Task: estimate the DFT-r2SCAN result for a neutral B vacancy in La6BO6N3 (Cmcm) (B-rich) (remark: ends as another defect, in which one N atom has moved into the empty site).
Answer: energy of formation 5.11 eV

Q: What does DFT-r2SCAN give for neutral V_{Cu} in Bi2CuZr6 (P-62m) (Cu-rich conditions)?
A: The energy of formation is 1.27 eV.

Task: estimate the DFT-r2SCAN result for neutral V_{Pd} in face-centered cubic Pd (Pd-rich conditions).
Answer: energy of formation 1.24 eV
Measurements on Pd (fcc, Fm-3m) find a vacancy formation energy of 1.85 eV.

Q: What does r²SCAN+rVV10 give for neutral V_{Se} in downeyite (SeO2) (Se-rich conditions)?
A: The energy of formation is 4.43 eV.

Task: estimate the DFT-r2SCAN result for neutral V_{O} in Ta7Cu3O19 (P63/m) (Wyckoff position 4e at (0, 0, 0.16), O-rich limit).
Answer: energy of formation 4.60 eV

Task: estimate the DFT-r2SCAN result for a neutral Ru vacancy in ZrRu3C (Pm-3m) (Ru-rich).
Answer: energy of formation 1.32 eV

Q: What does DFT-r2SCAN give for neutral V_{Cu} in Cu2BaO2 (I41/amd) (Cu-rich conditions)?
A: The energy of formation is 1.10 eV.

Q: What does DFT-r2SCAN give for neutral V_{Cr} in Al20Cr2La (Fd-3m) (Cr-rich conditions)?
A: The energy of formation is 1.30 eV.

Task: estimate the DFT-r2SCAN result for neutral V_{C} in Nb3B3C (Cmcm) (C-rich conditions).
Answer: energy of formation 1.17 eV

Q: What does DFT-r2SCAN give for a neutral Pd vacancy in EuPdP (P63/mmc) (Pd-rich)?
A: The energy of formation is 1.36 eV.

Task: estimate the r²SCAN+rVV10 result for a neutral Rb vacancy in Rb2AgTaS4 (Fddd) (Rb-rich).
Answer: energy of formation 4.10 eV

Task: estimate the DFT-r2SCAN result for neutral V_{Sb} in Cu10Sb3 (P63/m) (Sb-rich conditions) (remark: ends as Cu on Sb's site beside a vacancy of Cu).
Answer: energy of formation -0.03 eV

Q: What does DFT-r2SCAN give for neutral V_{Rh} in C15 Rh2Y (Rh-rich conditions)?
A: The energy of formation is 2.44 eV.